formula & space group & method & bulk modulus [GPa] \\
\hline
monoclinic potassium lanthanum yttrium oxide K$_2$LaYO$_4$ & No. 10 & SevenNet-0+D3(BJ) (machine-learned potential) & 78 \\